{"formula": "Al4Ni3Co", "sg": "No. 69", "xc": "DFT-PBE", "density of states within about 0.4 eV of the Fermi level [states/eV per atom]": 0.528, "spin polarisation near the Fermi level [%]": -6.85, "largest spin moment on one atom [μB]": 0.379}